Computed values

When a substrate-free HfO₂ film 6 cation layers thick, cut parallel to the (-111) plane of the monoclinic P21/c crystal (bare, doped with 2 Sc for Hf and 1 O vacancy per 44 Å² cell, dopants in the second cation layer) is calculated with r²SCAN+rVV10 (remark: not checked against measurements; includes a move of the O vacancy to the surface), the mean effective coordination number of Sc is 6.45, the shortest distance from Sc to O vacancy is 4.68 Å and the mean change in the bond vectors far from the dopants is 0.05 Å.